First-principles data

Compound  Symmetry  System  Method  Remark  ΔE relative to the P-3m1 ordered structure (0% unlike pairs) [meV per atom]
TiTaAlC  No. 186  -  MACE-MPA-0 (machine-learned potential)  -  -10.96
HfTaAlC  No. 164  ordered P-3m1 structure with 17% unlike-atom pairs  GGA-PBE  doubtful  -15.78
HfVAlC  No. 164  ordered P-3m1 structure with 25% unlike-atom pairs  optB88-vdW  doubtful: it includes the strain energy of another functional's geometry  9.025
TiNbAlC  No. 164  ordered P-3m1 structure with 17% unlike-atom pairs  LAK  doubtful: it includes the strain energy of another functional's geometry  -6.937